Simulation summary

aluminum chloride oxide (AlOCl), 2D form by r2SCAN meta-GGA => electron affinity (EA) 3.45 eV
HgBiAs [P3m1], (11-20)-oriented surface, 6.1 Å thick film by DFT-LDA => computed energy band gap 0.43 eV
GaAlNP [Pmc2_1], nitrogen-site carbon, 1-in-8 replacement by r2SCAN meta-GGA => cell length a 3.439 Å, b lattice parameter 6.138 Å, unit-cell edge length c 5.737 Å, mean dopant–neighbour distance over the 4 closest atoms 1.965 Å, volume change per atom 0.244 %
Mg5Zn [P4/mmm], (110) surface, 8.9 Å film by DFT-LDA => vacuum work function 3.88 eV
Sr8MgIn2 [Immm], (001)-oriented surface, 16.1 Å thick film by HSE06 hybrid DFT => vacuum work function 2.90 eV
MgHf4N5 [I4/m] by GGA-PBEsol => average volume per atom 11.1 A^3/atom
Cd2Zn3Se5 [R3m], (11-20) surface, 6.1 Å film by SOGGA => ionisation energy 5.62 eV
NaLi2Ca6N3Se3 [C2/m] by r2SCAN meta-GGA => D_calc 3.222 g/cm^3, ⟨dNN⟩ 2.396 Å, cell length a 10.78 Å, b lattice parameter 6.771 Å, unit-cell edge length c 7.923 Å, β (conventional cell) 97.26 deg
α-MoB2 [P6/mmm], Na substituting for Mo, 1 in 18 by r2SCAN meta-GGA => substitution energy 0.40 eV
Sc3RuAg2 [P4/mmm] by PET-OMAD-S (machine-learned potential) => ΔHf -0.44 eV per atom
La3Pd [Cmcm] by HSE06 hybrid DFT => N(E) within ~0.4 eV of EF 1.081 states/eV per atom
Zn4TeSe3 [R-3m] by HSE06+D3 => D_calc 5.276 g/cm^3, ⟨dNN⟩ 2.476 Å, cell length a 8.218 Å, unit-cell edge length c 20.21 Å, mean separation ⟨d⟩ between tellurium and its 4 closest neighbors 2.675 Å, mean separation ⟨d⟩ between selenium and its 4 closest neighbors 2.496 Å